DFT results

DFT (PBEsol) run on MnAsPO6 (P312) finished: D_calc = 4.803 g/cm3, mean nearest-neighbor separation = 1.788 angstrom, lattice constant a = 4.695 angstrom, cell length c = 4.652 angstrom, avg. distance from P to its 6 NNs = 1.721 angstrom, avg. distance from As to its 6 NNs = 1.850 angstrom
DFT (PBE) run on Mn2CsP2 (101) surface (I4/mmm), 7.4 Å film finished: density of states within about 0.2 eV of the Fermi energy = 0.438 states/eV per atom, spin polarization near EF = -52.08 %, maximum spin magnetic moment on a single atom = 2.917 Bohr magnetons
revTPSS run on Si2GeP3, ultrathin sheet (remark: doubtful: the result may have an error that comes from the set-up or the analysis) finished: ionization potential = 5.8 eV
r2SCAN meta-GGA run on Na2LiNi3O6 (P-1), (001) surface, 18.6 Å film finished: maximum spin magnetic moment on a single atom = 0.864 Bohr magnetons
DFT (PBE) run on Rh3IrO8 (C2/m), neutral O vacancy (site 3 of 3), 24-atom cell finished: mean radial displacement of the defect's first coordination shell (positive outward) = -0.024 angstrom, maximum change in position of a host atom = 0.053 angstrom
RPBE run on In2BAs3 (100) surface (Imm2), 7.8 Å film finished: electron affinity (EA) = 4.1 eV
r2SCAN meta-GGA run on GaAlCl6 (C2) finished: calculated E_gap = 4.2 eV
r2SCAN meta-GGA run on monoclinic InSe, ultrathin sheet, 4 layers finished: calculated direct gap Eg,dir = 1.795 eV [lab value: bulk InSe (hexagonal layered): smallest direct gap 1.4 eV]